Calculations on SnPdAg2 (P4/mmm, tetragonal) with PET-OMAD-S (machine-learned potential) yield a bulk elastic modulus of 115 GPa.
Calculations on AgLiS (Cmme, orthorhombic) with GGA-PBEsol yield a bulk elastic modulus of 43 GPa.
With GGA-PBEsol, we obtain for Al8RhTi2 (P4/mmm, tetragonal) a bulk elastic modulus of 116 GPa.
With GGA-PBEsol, we obtain for BaB2SiTe6 (P1, triclinic) a bulk elastic modulus of 31 GPa.
With GGA-PBEsol, we obtain for Na4SeS3 (P3m1) a bulk elastic modulus of 26 GPa.
Calculations on Mn2Hg2CdO5 (R3m, rhombohedral) with CHGNet 0.3.0 (machine-learned potential) yield a bulk elastic modulus of 85 GPa.
Calculations on In2TeMoO8 (Cmmm, orthorhombic) with MACE-MPA-0 (machine-learned potential) yield a bulk elastic modulus of 158 GPa.
Calculations on TiSiO4 (Cmmm, orthorhombic) with rigid-ion Morse (force field) yield a bulk elastic modulus of 268 GPa.
With GGA-PBEsol, we obtain for Cu3YLa2O6 (C2/m, monoclinic) a bulk elastic modulus of 116 GPa.
Calculations on PdFeScZr (I4/mmm, tetragonal) with PET-OMat-S (machine-learned potential) yield a bulk elastic modulus of 121 GPa.
With MACE-MPA-0 (machine-learned potential), we obtain for Zr2Ta3Ir (R-3m) a bulk elastic modulus of 158 GPa.
Calculations on PtBaF6 (R-3m, rhombohedral) with SevenNet-l3i5 (machine-learned potential) yield a bulk elastic modulus of 45 GPa.
Calculations on Al3Ge (Pm-3m, cubic) with PBEsol+D3(BJ) yield a bulk elastic modulus of 85 GPa.
With GGA-PBEsol, we obtain for AgBa2 (I4/mcm, tetragonal) a bulk elastic modulus of 17 GPa.
With GGA-PBEsol, we obtain for CuLi5O4 (C2/m, monoclinic) a bulk elastic modulus of 84 GPa.
Calculations on ZrHf3Se6Te2 (P2/m, monoclinic) with rVV10 yield a bulk elastic modulus of 32 GPa.